Calculated properties

We ran PBEsol on Al2PAs (Pmn21) (+2.4% uniaxial strain along [010], other dimensions held) and found that its total (electronic + ionic) dielectric constant is 11.3.

We ran SOGGA on tetragonal AgCo8 (I4/mmm, No. 139) and found that its ΔE_f is 0.16 eV atom⁻¹.

When tetragonal Pd7PbP2 (I4/mmm, No. 139) ((001)-plane biaxial strain: -1.2%) is calculated with PBEsol, the strain-induced change in total energy is 4.235 meV atom⁻¹ and the mean biaxial stress (tension positive) is -3.554 GPa.

We ran HSE06 on orthorhombic CdHg2S2Se (Cmc21, No. 36) (at 3 GPa) and found that its unit-cell edge length a is 12.53 Å, its b is 7.232 Å, its c is 6.826 Å, its density is 7.053 g/cc, its mean nearest-neighbour (NN) spacing is 2.535 Å and its shortest Se nearest-neighbour distance is 2.618 Å.

We ran r²SCAN on IrAg7 (Fm-3m) (on the lattice of IrPd7) and found that its density of states N(E) averaged over approximately E_F ± 0.2 eV is 0.360 states/eV per atom, its Voigt–Reuss–Hill shear modulus is 57.27 GPa, its polycrystalline Young's modulus (Hill) is 159.3 GPa, its elastic stiffness c11 is 278.1 GPa, its elastic stiffness c12 is 225.1 GPa and its elastic stiffness c44 is 95.26 GPa.

We ran r²SCAN on tetragonal Cu2CdSnTe4 (I-42m, No. 121) ((110)-plane biaxial strain: +1.2%) and found that its strain component in the direction normal to (110) is -0.914 %.

We ran AM05+U on cubic perovskite BaNiO3 (Pm-3m, No. 221) (in the unit cell of SrNiO3) (remark: doubtful) and found that its net magnetic moment μ is 0.00 Bohr magnetons per atom.

We ran PBEsol on hexagonal Mg4IrNiIn2 (P-6m2, No. 187) (in the unit cell of Mg4IrPtIn2) and found that its elastic stiffness c33 is 116.0 GPa, its elastic stiffness c44 is 22.59 GPa, its Hill-averaged Poisson ratio is 0.332, its longitudinal sound velocity v_l (polycrystalline) is 4.163 km/s, its transverse wave speed c_T in a polycrystalline solid is 2.088 km/s and its Θ_D (elastic) is 260.2 K.

When monoclinic InBiSi2O7 (C2, No. 5) is calculated with G0W0+BSE, the binding energy E_bind of the lowest momentum-direct exciton is 0.634 eV, the energy of the lowest optically active exciton is 4.685 eV, the strong optical absorption onset E_onset at 10 μm⁻¹ is 4.599 eV, the reflectivity at 589 nm is 10.08 % and the optical constant n at 589 nm is 1.930.

We ran r2SCAN+rVV10 on trigonal Ti2Se3Te (P3m1, No. 156) and found that its unit-cell edge length a is 3.550 Å, its c is 13.15 Å, its density is 5.325 g/cc and its mean nearest-neighbour (NN) spacing is 2.607 Å.

We ran PBEsol0 on monoclinic Bi4Te4SeS (P2/m, No. 10) and found that its calculated smallest direct gap is 1.357 eV.

When orthorhombic In7P3As3Sb (Imm2, No. 44) is calculated with MACE-MPA-0 (machine-learned potential), the Θ_D (elastic) is 226.7 K.

In the lab, Sc2Se3 (Fddd) shows a band gap of 2.13 eV. We ran GLLB-SC on Sc2Se3 (R-3) and found that its calculated band gap is 2.18 eV.

When triclinic C4H12F4O2Se2Sn2 (P-1, No. 2) is calculated with LDA, the volume is 10.5 Å³ per atom.

We ran GAM on CsRbIrCl4Br2 (I-4m2) and found that its volume is 31.8 Å³ per atom.

We ran PBEsol on trigonal Pd7Au2 (P-31m, No. 162) and found that its unit-cell edge length a is 4.798 Å, its c is 6.800 Å, its density is 13.95 g/cc and its mean nearest-neighbour (NN) spacing is 2.747 Å.